Computed values

PBEsol gives a neutral Ca monovacancy in CaSb₃ (C2/m, monoclinic) (32-atom cell) an electronic DOS in a window of about ±0.4 eV centered on the Fermi energy of 0.330 states/eV per atom.
r2SCAN predicts that P substituting for N (site 1 of 2) in Y₅TiN₆ (C2/m, monoclinic) (1 in 18) has an electronic DOS in a window of about ±0.4 eV centered on the Fermi energy of 0.172 states/eV per atom.
PBEsol predicts that tricesium arsenide (P6₃cm, hexagonal) has an electronic DOS in a window of about ±0.4 eV centered on the Fermi energy of 0.663 states/eV per atom.
HSE06 predicts that a neutral N monovacancy (site 2 of 2) in Zr₃N₂ (R3m, rhombohedral) (35-atom cell) has an electronic DOS in a window of about ±0.4 eV centered on the Fermi energy of 0.444 states/eV per atom.
PBEsol predicts that Nb substituting for Si in A15 trimolybdenum silicide (1 in 8) has an electronic DOS in a window of about ±0.4 eV centered on the Fermi energy of 0.556 states/eV per atom.
PBEsol gives Ti₂Mn₂IrCoGe₂ (P4̄m2, tetragonal) an electronic DOS in a window of about ±0.4 eV centered on the Fermi energy of 0.406 states/eV per atom.
LDA predicts that Cu substituting for Rh in RhSn (P-3m1) (1 in 18) has an electronic DOS in a window of about ±0.4 eV centered on the Fermi energy of 0.418 states/eV per atom.
r²SCAN+SOC gives LaMo₂Si₂C (P4/mmm, tetragonal) an electronic DOS in a window of about ±0.4 eV centered on the Fermi energy of 0.467 states/eV per atom.
r2SCAN predicts that P substituting for Ge in Y₆Ge₂SnSe₃ (P1̄, triclinic) (1 in 6) has an electronic DOS in a window of about ±0.4 eV centered on the Fermi energy of 0.189 states/eV per atom.
LDA predicts that ZrPt3Se5Te3 (P3m1) has an electronic DOS in a window of about ±0.4 eV centered on the Fermi energy of 0.357 states/eV per atom.
rVV10 gives NbMo3Se4Te4 (P3m1) an electronic DOS in a window of about ±0.4 eV centered on the Fermi energy of 0.360 states/eV per atom.
r2SCAN predicts that Co substituting for Ni in MoNi2 (P6/mmm) (1 in 24) has an electronic DOS in a window of about ±0.4 eV centered on the Fermi energy of 1.140 states/eV per atom.
HISS gives MgTiCu₄ (F4̄3m, cubic) an electronic DOS in a window of about ±0.4 eV centered on the Fermi energy of 0.434 states/eV per atom.
PBEsol predicts that a neutral interstitial O atom in Zr₂AgIn (P4/mmm, tetragonal) (32-atom cell) has an electronic DOS in a window of about ±0.4 eV centered on the Fermi energy of 0.751 states/eV per atom.
r2SCAN gives Ga substituting for B in Sc₂Rh₅ZnB₂ (P4/mbm, tetragonal) (1 in 8) an electronic DOS in a window of about ±0.4 eV centered on the Fermi energy of 0.358 states/eV per atom.
HSE06 gives 4H-barium ruthenium trioxide (P6₃/mmc, hexagonal) an electronic DOS in a window of about ±0.4 eV centered on the Fermi energy of 0.418 states/eV per atom.